Calculated properties

## Sr3V3Sb2O14 (P-1)
r²SCAN results
remark: the magnetic order is undecided
magnetization M: 0.05 μ_B/atom

## scheelite-type PbWO₄
r2SCAN+rVV10 results
magnetization M: 0.00 μ_B/atom

## Fe5Rh4Ge (C2/m)
r²SCAN results
magnetization M: 1.87 μ_B/atom

## Ca5Au2N4 (P4/ncc)
r²SCAN results
magnetization M: 0.00 μ_B/atom

## PrPdSb (P6₃/mmc, #194)
r²SCAN results
remark: 4f moments left out
magnetization M: 0.00 μ_B/atom

## Ra2Al (C2/m)
optB86b-vdW results
magnetization M: 0.00 μ_B/atom

## MgHg₄Se₅ (I4̄, #82)
r2SCAN+rVV10 results
magnetization M: 0.00 μ_B/atom

## La₅Zr₃N₈ (R3̄m, #166)
r²SCAN results
magnetization M: 0.00 μ_B/atom

## Sr2CuO2Cl (R-3m)
HSEsol results
magnetization M: 0.00 μ_B/atom

## LaTb₂Se₄ (I4̄2d, #122)
r2SCAN+rVV10 results
remark: 4f moments left out
magnetization M: 0.00 μ_B/atom

## Hf₃Sb (I4̄, #82)
r²SCAN results
magnetization M: 0.00 μ_B/atom

## HfZrO₄ (P2₁/c, #14)
r2SCAN+rVV10 results
magnetization M: 0.00 μ_B/atom